Calculated properties

When BeCdZnTe3 (P3m1) is calculated with WC, the electron effective mass m* is 0.10 m_e. When the (11-20) surface of UCu2P2 (P-3m1) (5.8 Å film) is calculated with PET-OMat-S (machine-learned potential), the surface energy γ is 1.19 J/m². We ran rMS-RPBEl on the (11-20) surface of AuInSn2 (R3m) (8.7 Å film) and found that its work function is 3.96 eV. When neutral antisite aluminum on the gallium sublattice (next to 4 Sb) in ordered Ga0.8Al0.2As0.4Sb0.6 (Cm) (30-atom simulation cell, with respect to the elemental phases) is calculated with r2SCAN, the formation energy E_f is -0.04 eV. When a substitutional magnesium impurity at the zinc site in PtAu2Zn (P4mm) (site fraction 1/8) is calculated with SCAN+rVV10, the average DOS within approximately ±0.4 eV of the Fermi level is 0.307 states/eV per atom. We ran MS1 on a 2D slab of NaCN4H3O (Pmma) (2 monolayers) and found that its conduction band minimum below the vacuum level is 1.64 eV. We ran vdW-DF2 on BaMg2AgSi (I4mm) and found that its average DOS within approximately ±0.2 eV of the Fermi level is 0.448 states/eV per atom. We ran TM on Hf6FeGe2 (P31m) and found that its average DOS within approximately ±0.4 eV of the Fermi level is 0.967 states/eV per atom.